Calculated properties

Task: estimate the hybrid DFT (HSE06) result for NiMoF6 (R-3).
Answer: calculated highest occupied to lowest unoccupied eigenvalue gap 2.287 eV and maximum atom-resolved spin moment 1.785 Bohr magnetons

Task: estimate the PET-OMAD-S (machine-learned potential) result for a neutral vacancy on the Ir sublattice (next to 2 Ir, 8 Nb and 2 Rh) in Nb4Ir3Rh (Pmmm) (32 atoms per supercell, pure elements as reference).
Answer: E_f 3.15 eV

Q: What does HISS give for Nb3Hg2 (I4/mmm)?
A: The calculated band gap is 0.00 eV.

Task: estimate the DFT-LDA result for AlB2 (aluminum diboride) (P6/mmm).
Answer: D(E) averaged from about 0.4 eV below to about 0.4 eV above EF 0.126 states/eV per atom

Task: estimate the DFT (PBEsol) result for RbSrSb (P4/nmm) (remark: doubtful).
Answer: hole effective mass mh* harmonically averaged over directions 0.884 m₀

Q: What does DFT (PBEsol) give for Au5Ag4Al (P4/mmm)?
A: The volume per atom is 16.6 A^3/atom.

Q: What does DFT (PBEsol) give for In2CuGa (P4/mmm) (remark: doubtful: the cell and its end members may not have kept one structure)?
A: The mixing energy relative to In3Ga and Cu3Ga in the Pm-3m structure is 177.8 meV per atom.

Task: estimate the DFT (r2SCAN) result for a (010)-oriented Hf2WTiO8 surface (Imm2) (film thickness 10.1 Å) (remark: doubtful).
Answer: spin polarization P close to the Fermi level 92.49 % and maximum atom-resolved spin moment 0.555 Bohr magnetons

Task: estimate the DFT-LDA result for the (100) surface of Sn3Si6C (Imm2) (7.8 Å film).
Answer: work function Φ 4.66 eV

Task: estimate the rVV10 result for a free-standing 2D crystal of AsP3 (Cm) (3L).
Answer: calculated Eg^dir 0.504 eV

Task: estimate the WC result for a neutral vacancy on the O sublattice in Ba2Fe2OS2F2 (I4/mmm) (36 atoms per supercell).
Answer: D(E) averaged from about 0.4 eV below to about 0.4 eV above EF 0.319 states/eV per atom, spin polarization P close to the Fermi level -78.81 %, cell spin magnetic moment 30 Bohr magnetons and maximum atom-resolved spin moment 3.481 Bohr magnetons

Q: What does DFT (PBEsol) give for a (001)-oriented MnFe2Pt8 surface (C2/m) (film thickness 11.8 Å)?
A: The D(E) averaged from about 0.2 eV below to about 0.2 eV above EF is 0.878 states/eV per atom, the spin polarization P close to the Fermi level is -5.46 % and the maximum atom-resolved spin moment is 3.649 Bohr magnetons.